Calculated properties

bare (001) surface of the monoclinic polymorph of ZrO₂, ordered monolayer of the thiol C6H6S (R-SH → RS* + H*, R = phenyl, H* on a surface anion), molecular coverage 2.48 nm⁻², 2 per periodic cell; rev-vdW-DF2 (remark: this kind of calculation missed its lab check; such tilts were far too large); average tilt of the tails away from the perpendicular to the surface: 56 °
Re_3 on α-cristobalite SiO₂(101) with 4.9 F/nm², lowest-energy structure lying parallel to the surface; r2SCAN+rVV10; d_min(Re-Re) in the cluster: 2.23 Å; nearest-neighbour distance to surface F: 2.48 Å; net atomic charge summed over the cluster, Bader method: 0.16 e; Hirshfeld-partitioned net spin moment on the supported cluster: 3.0 μ_B; cluster–support adhesion energy, E_adh (gas-phase cluster fixed in the adsorbed geometry as reference, positive for binding): 0.74 eV
theta-Al₂O₃, complex formed by Mg on the Al site and Si on the Al site, lowest-energy configuration for each charge state; DD-r2SCAN (remark: the supercell may bias an open shell's anisotropy; not checked against measurements); lowest principal value of the force dipole tensor at defect charge q = +1, Fermi level at the top of the valence band (positive when it dilates the crystal): 1.0 eV; intermediate principal value of the force dipole tensor (elastic dipole, positive for dilation of the crystal) in the +1 charge state, EF at the valence band top: 6.5 eV; elastic dipole tensor, max. principal value (q = +1, EF at VBM, > 0 for expansion): 9.3 eV
Al₃Hf (I4/mmm), isolated 0.94 nm thick (112) slab, Al3Ti-type (D0₂₂), slab of 4 atomic layers; r2SCAN meta-GGA (remark: this method missed its lab check on elements' work functions); work function: 4.15 eV
HF₂⁻ cleavage of Si-O in Si(C₆H₅)(OH)₂-OSiH₃(aq), a cluster model of a low-κ film or a silane monolayer, 3 additional explicit H₂O, etchant at 1 mol L⁻¹, associative reaction path; r2SCAN-D4/SMD//B3LYP-D4 (remark: this method missed its lab check; the change with temperature is unreliable); decadic logarithm of the Eyring–Polanyi rate per bond in s⁻¹ at 80 °C with etchant at 1 mol dm⁻³: 5.4
amorphous oxide of In and Ga in the atomic ratio 3:1, Ga atom (with a share of the trapped electrons; neighbours O at 1.90, 1.91 and 1.98 Å; nearest metal Ga at 2.70 Å; 3.89 Å from the defect) at interstitial H (charge -1; as a hydroxyl; nearest metals In at 2.6 Å, In at 2.6 Å, In at 2.7 Å, In at 2.7 Å and In at 3.1 Å); r2SCAN ΔSCF (remark: not checked against measurements; a learned potential made the glass; metals trap two of the electrons, and in HSE06 such forms are almost never as stable as charge +1; includes a lasting rearrangement of the glass; without the cell's charged background, about 0.2 eV higher per unit of positive charge); Ga 2p binding energy relative to the average for gallium in the defect-free film: -0.39 eV
Ni(CO)₄* dissociation to Ni(CO)₃* and CO* on the Si-terminated NiSi₂(111) surface at a precoverage of 5.2 H nm⁻², lateral cell area: 1.15 nm²; RPBE//rev-vdW-DF2 (remark: an adsorbed state may be short-lived; the reactant is unbound in this method, so this means little); forward activation barrier from the adsorbed reactant: 0.95 eV
*H₂O → *OH + *H on CH₂CHCH₂*-precovered Rh(111), 3.0 CH₂CHCH₂* nm⁻², lateral cell area: 1.01 nm²; RPBE//rev-vdW-DF2; forward activation barrier from the adsorbed reactant: 1.10 eV; reverse activation barrier from the separately adsorbed products: 0.69 eV; transition-state energy referenced to the vapor-phase reactant: 1.14 eV
zincblende ZnS(110) surface with one H₂S adsorbed per surface Zn atom and 1/3 of the molecules dissociated to SH + H, band of the scissor of SH2 bonded to Zn (3 modes per cell) at the reacting site before the step S-H* + MoO2Cl2 → S-MoO2Cl* + HCl, A_cell = 1.2 nm²; r2SCAN+rVV10 (remark: not checked against measurements); per-cell infrared absorption intensity for light polarized normal to the surface: 4.5 km/mol
zinc-blende SiGe (F-43m), B on Ge's site next to interstitial F, an ordered alloy, charge -1, spin 1/2, about Cs symmetry, nucleus: Si with 4 Ge at 2.35 to 2.40 Å, 2.35 Å from the atom with the most spin; r2SCAN on HSE06 geometries (remark: this charge is never the stable one; probably depends on the cell's size); Voronoi atomic spin population ρ: 0.037 electrons
adsorbate-free (101̄0) surface of wurtzite-type ZnO, reaction ZnEt2 → ZnEt* + Et* (dissociative adsorption), lateral cell area of 1.34 nm²; r2SCAN+rVV10; R(Zn-O) in the transition-state geometry, new bond: 3.23 Å; R(C-Zn) in the transition-state geometry, new bond: 2.02 Å; R(Zn-C) in the transition-state geometry, bond broken: 2.60 Å; lower-bound estimate of the transition structure's imaginary frequency: 25 cm^-1
diffusion of the Si self-interstitial along the coincidence interface of Si-terminated CoSi2(111) with Ti(0001), matched at 7:12 surface cells, rotated by 10.9°, Ti strained by -2.2% and -2.2%; RPBE (remark: the same calculation in r2SCAN missed its lab check; an idealized interface; may depend on the cell's width; metastable, as the host can rebuild around the defect; the defect probably lies lower away from the interface; not relaxed in its magnetic state; the defect's lowest form includes an antisite, and might come apart; the interface was relaxed in a higher electronic state); energy change on moving the defect from bulk CoSi₂ to the boundary (negative if energetically favourable): -1.14 eV
conversion of surface-bound Ir(N,N′-dimethylacetamidinato)(CO)₂ into Ir(CH₃NC(CH₃)NCH₂)(CO)₂* and an adsorbed H atom on a (111) iridium surface with 23.6 coadsorbed B atoms per nm², 1.61 nm² cell, Me-amd: N,N'-dimethylacetamidinate; r2SCAN+rVV10//rev-vdW-DF2 (remark: this method puts whole depositions too far uphill; the surface itself rearranges; the layer rearranges into a higher form than its reference, and a lower one may exist; the search may have missed a lower arrangement of the layer); reaction energy for separately adsorbed reactants and products: -2.50 eV
reaction of HBr with Al(OH)₂(AsH₂)(H₂O) in water to give AsH₃ and AlBr(OH)₂(H₂O), 1 mol dm⁻³ in pure water, undissociated forms, no explicit solvent; ωB97M-V/C-PCM//B3LYP-D4 (remark: checked against only a few measurements); change in Gibbs energy on reaction at 25 °C: -118.0 kJ mol⁻¹
AlMe2(OiPr) adsorbed on bare θ-TaN(0001), ending in Ta, coverage 1.12 per nm², reacted: split into AlC5H12O (on Ta) and H (on Ta), 1 C-H bond opened; vdW-DF2 (remark: the same calculation in r2SCAN+rVV10 missed its lab check; counts from the monomer, though the vapour can be largely dimers; the surface is metastable, as it has a lower form; other products may be lower); reactive adsorption energy E_ads vs. gas-phase adsorbate (more negative = stronger binding): -3.46 eV
gaseous BH2Et, name: ethylborane; binary-encounter-Bethe (BEB) theory on G0W0 levels//ωB97X-D3(BJ) (remark: not checked against measurements); electron collisional ionisation rate coefficient in a Maxwellian plasma with kT_e = 2 eV: 1.2e-16 m³/s; electron collisional ionisation rate coefficient in a Maxwellian plasma with kT_e = 3 eV: 1.3e-15 m³/s; electron collisional ionisation rate coefficient in a Maxwellian plasma with kT_e = 5 eV: 1e-14 m³/s; electron collisional ionisation rate coefficient in a Maxwellian plasma with kT_e = 10 eV: 5.8e-14 m³/s
a-In–Ga–Zn–O with cation ratio In:Ga:Zn = 3:1:1, O atom (bonded to 3 In and 1 Ga; 3.89 Å from the defect) at interstitial H (charge -1; as a hydroxyl; nearest metals In at 2.3 Å, Zn at 2.3 Å, Zn at 2.6 Å, In at 2.7 Å and In at 2.8 Å); HSE06 on r2SCAN geometries (remark: such values missed their lab check; a learned potential made the glass; it may ionize in a larger cell; metals trap two of the electrons, and in HSE06 such forms are almost never as stable as charge +1); ¹⁷O quadrupolar coupling constant C_Q: 2.28 MHz
a-In–Ga–Zn–O with cation ratio In:Ga:Zn = 10:1:1, O atom (neighbours Ga at 1.98 Å (which has 4 O), In at 2.10 Å (5 O), Zn at 2.11 Å (4 O); 2.47 Å from the defect) at an O vacancy holding one H (charge +1; as H on metal; the missing O was bonded to 1 In, 1 Ga and 1 Zn; nearest metals Ga at 1.8 Å, Zn at 2.0 Å, In at 2.2 Å, In at 3.3 Å and In at 3.7 Å); HSE06 ΔSCF on r2SCAN geometries (remark: not checked against measurements; a learned potential made the glass; the structure isn't a minimum in HSE06; without the cell's charged background, about 0.2 eV higher per unit of positive charge); O 1s binding energy relative to the average for oxygen in the defect-free film: -0.03 eV
thermal ALD of CuAl2 on Al/Cu-terminated θ-CuAl2(101) from Cu(acac)2, then Al(CH3)2Cl, then H2, doses: 10 Pa for 2 s then 100 Pa for 10 s then 100 Pa for 10 s, with 5 s purges, acac: acetylacetonate; a mean-field microkinetic model on RPBE//rev-vdW-DF2 (worse than guessing on published processes) (remark: this model missed its lab check; growth from the precursor alone may be false; the precursor already loosens a ligand as it lands; the model has no sink for the precursor's carbon, so any that stays limits growth; saturation is unsure, as dense layers rebuild the surface; no growth of CuAl2, with solid C favoured; that may be false, as this functional puts deposition too far uphill; not yet steady); net GPC (Al, 100 °C): 0.00 atoms/nm²; net GPC (Cu, 100 °C): 0.0056 atoms/nm²
reaction CoCp(CO)2(g) + 5 HCOOH(g) → Co(s) + 12 CO(g) + 15/2 H2(g); optB88-vdW//rev-vdW-DF2 (remark: this method missed its lab check, putting depositions too far uphill); electronic contribution to the reaction energy: 12.49 eV; thermodynamic driving force as ΔG of reaction at 200 °C, each gas at 1 bar: 1.40 eV; thermodynamic driving force as ΔG of reaction at 300 °C, each gas at 1 bar: -0.48 eV; thermodynamic driving force as ΔG of reaction at 400 °C, each gas at 1 bar: -2.36 eV
bare Al(111), reaction F* + SiF3* → SiF4 (ligand's removal by a reducing agent's fragment; following SiF4 → SiF3* + F*; the grafted Si is bonded to one Al of the surface), 1.10 nm² cell; RPBE//r2SCAN+rVV10 (remark: not checked against measurements; other bonds change too; the reference surface isn't in its lowest form); activation energy of the reverse reaction starting from the adsorbed products: 0.36 eV
amorphous Si₂N₂O surface with NH₂, OH and NH densities of 1.7, 3.4 and 3.4 nm⁻², respectively, N atom (bonded to 2 C and Hf; accepting an H bond from N; one of 4 alike) of intact adsorbed Hf(NMe2)4, surface concentration Γ = 0.85 nm⁻²; PBEsol ΔSCF on r2SCAN+rVV10 geometries (remark: not checked against measurements; one small patch, and a learned potential made the glass; the surface is metastable, as it has a lower form); shift of the nitrogen 1s binding energy from that of nitrogen bonded to 2 C and one Hf in tetrakis(dimethylamino)hafnium vapour: -0.45 eV
amorphous HfO2 with 6.7 OH per nm², reaction O-TiCl3* + H2O → O-TiCl2(OH)* + HCl (co-reactant's ligand exchange; following O-H* + TiCl4 → O-TiCl3* + HCl; the grafted Ti is bonded to one O and one OH of the surface), 1.19 nm² cell; transition-state theory on HSE06-D3(BJ)//r2SCAN+rVV10 (remark: r2SCAN+rVV10 missed its lab check on barriers; one patch of a glass that a learned potential made; the products lie above the transition state); base-10 log of the elementary-step rate constant, in s⁻¹, from the adsorbed initial state at 300 °C: 8.0; base-10 log of the elementary-step rate constant, in s⁻¹, from the adsorbed initial state at 400 °C: 8.6
Ti(CH₃)(NH₂)Cl₂ + NH₃ → Ti(CH₃)(NH₂)₂Cl + HCl (gas-phase protonolysis); PW6B95-D3(BJ)//ωB97X-D3(BJ) (remark: the same calculation in ωB97M-V missed its lab check on transition metals' reaction enthalpies); enthalpy of reaction at 298 K: 86.7 kJ mol⁻¹